TiPd8Zn2 intermetallic in Immm, no. 71 / r2SCAN / mean Bader charge (Ti) 1.60 e / mean Bader charge (Pd) -0.33 e / mean Bader charge (Zn) 0.50 e
Sc6Mg5Tl intermetallic in Cmmm, no. 65 / r2SCAN / mean Bader charge (Sc) 1.02 e / mean Bader charge (Mg) -0.71 e / mean Bader charge (Tl) -2.57 e